DFT results

GdPoCl [P4/nmm] / r2SCAN+rVV10 / net magnetic moment μ 0.00 μB per atom